- TiN (100), bare, reaction ZnEt2 → C4H9Zn* + H* (by C-H scission, on the surface's metal atoms; ZnEt2 = diethylzinc), lateral cell area: 1.16 nm²: optB88-vdW//r2SCAN+rVV10 (remark: r2SCAN+rVV10 missed its lab check on barriers) activation barrier from the adsorbed state 1.75 eV, ΔE_TS (vs. separated reactants) 0.72 eV
- 4H-silicon carbide, F interstitial defect complexed with a F-for-C substitution (F_i–F_C), 4H polytype, charge +1, spin 1/2, on the quasi-cubic site of C, about C1 symmetry, nucleus: F with 2 Si at 1.76 to 1.82 Å, part of the defect, 1.82 Å from the atom with the most spin: DD-PBE0 on HSE06 geometries (remark: probably depends on the cell's size) Fermi contact hyperfine constant for ¹⁹F 773 MHz, ¹⁹F dipolar hyperfine coupling T (A∥ = A_iso + 2T) 6.91 MHz, spin density integrated over the atom's Voronoi cell 0.031 electrons
- CH4(ads) on IrSi(011) (b < a < c setting) with outermost Si layer: rev-vdW-DF2 (remark: this method missed its lab check on binding energies) harmonic ΔG_ads at 200 °C, 10 Pa 0.65 eV, harmonic ΔG_ads at 300 °C, 10 Pa 0.80 eV, harmonic ΔG_ads at 400 °C, 10 Pa 0.95 eV
- unsupported (010) thin film of β-phase (C2/m) Ga2O3 with a thickness of 10 cation layers, each surface loses 2 O per 69 Å² cell and gains 2 F per O lost, hkl referred to a 12.2 × 3.0 × 5.8 Å cell: r2SCAN+rVV10 (remark: not checked against measurements) average bond length of 2-fold coordinated F at the surface with the lower vacuum level 1.98 angstrom, mean Bader charge on F atoms coordinated by 2 cations on the lower-vacuum-level face -0.75 e, average bond length of 2-fold coordinated O at the surface with the lower vacuum level 1.80 angstrom, mean Bader charge on O atoms coordinated by 2 cations on the lower-vacuum-level face -1.20 e, average bond length of 3-fold coordinated O at the surface with the lower vacuum level 1.96 angstrom, mean Bader charge on O atoms coordinated by 3 cations on the lower-vacuum-level face -1.25 e
- pristine (101) facet of anatase TiO2, surface O atom (bonded to 3 Ti, and to Hf of the adsorbate; 0.5 Å below the adsorbate-free surface's top heavy atom) beside the adsorbed product of the step HfCl4 → HfCl3* + Cl*, surface concentration Γ = 0.86 nm⁻²: r2SCAN on r2SCAN+rVV10 geometries (remark: the product may have lower forms) Bader atomic charge q(O) in the electronic ground state -1.29 e, Bader charge on core-ionised O, counting the hole's positive charge -0.82 e
- stepped silicon (001)-(2×1) surface, rebonded SB edge structure, all other surface sites capped by H, reaction AsH3(g) → AsH2* + H* (dissociative adsorption) at the two atoms of the upper terrace's last dimer (bare Si and bare Si), 4.73 nm² slab cell: r2SCAN+rVV10 (remark: this method missed its lab check on barriers) activation energy from the adsorbed state 0.44 eV, relative energy of the transition state (zero = separated reactants) -0.20 eV, reverse barrier 2.29 eV
- amorphous In-Ga-Zn oxide (In:Ga:Zn = 2:1:3), In atom (bonded to 5 O at 2.03 to 2.36 Å), defect-free, quenched sample 2: DFT-r2SCAN (remark: such values missed their lab check, which had only other elements; a learned potential made the glass) ¹¹⁵In quadrupole coupling C_Q (eQV_zz/h) -202 MHz, EFG asymmetry parameter η 0.69
- antipolar orthorhombic ZrO2 (Pbca) with 12.5% of the cations replaced by Ta and 6.25% of the anions by N, stress-free, Zr28Ta4O60N4 SQS supercell, one configuration: DFT (LDA) (remark: not checked against measurements) relative energy with respect to the ferroelectric Pca2_1 phase -7.6 meV per formula unit
- tetragonal (P42/nmc) HfO2 with La on 12.5% of the cation sites and compensating vacancies on 3.12% of the O sites, with the dopants clustered on neighbouring sites, stress-free, Hf28La4O62 cell: DFT-PBEsol (remark: the same calculation in r2SCAN+rVV10 missed its lab check; the tetragonal cell is distorted, and is tetragonal only on average) tr(ε^S)/3 (static, relative) 29.0, smallest principal static relative permittivity, strain-clamped 23.8, median principal value of the static relative permittivity tensor, constant strain 28.4, largest principal static dielectric constant at fixed strain 34.6
- gas-phase dissociative electron attachment e⁻ + Si(O)MeCl → SiOCl + CH3⁻: r2SCAN-D4//ωB97X-D3(BJ) (remark: not checked against measurements) thermodynamic threshold (T = 0 K) 3.50 eV
- amorphous In-Ga-Zn-O (In:Ga:Zn = 2:2:1), In atom (bonded to 6 O; 3.89 Å from the defect) at interstitial H (charge -1; as H on metal; nearest metals In at 1.8 Å, In at 1.9 Å, Ga at 2.7 Å, Ga at 3.2 Å and In at 3.4 Å): DFT-r2SCAN (remark: not checked against measurements; a learned potential made the glass; usually not the lowest form at this charge; without the cell's charged background, about 0.2 eV higher per unit of positive charge; with the core hole its sign may differ) initial-state chemical shift of the In 1s binding energy from its mean in the defect-free film -0.40 eV, initial-state In 1s core-level binding energy shift relative to the same atom in the defect-free structure -0.02 eV
- Ge on Ti's site in amorphous Ti42C17N41, mean over sites: RPBE on r2SCAN geometries (remark: not checked against measurements; a learned potential made the glass; some hops differ from the host atom's; sites were chosen for an easy hop of the host's atom) energy gained on bringing a Ti vacancy from far away to a neighbouring site 0.62 eV